| crystal | system | theory | change in vacuum level on adsorption (after minus before) [eV] |
|---|---|---|---|
| hydroxylated α-cristobalite SiO2(101) (single silanols, 4.9 OH/nm²) | intact adsorbed RuCp2, adsorbate coverage of 0.61 per nm² | r2SCAN on r2SCAN+rVV10 geometries | -0.49 |